Calculations on a Ga-for-Co substitution in MnCoPtZn (space group F-43m) (substitution level 1/8) with r2SCAN meta-GGA yield a substitutional energy of -0.5 eV. Calculations on a Sn-for-Te substitution in stannite-type Cu2HgSiTe4 (substitution level 1/16) with r2SCAN meta-GGA yield a substitutional energy of 1.5 eV.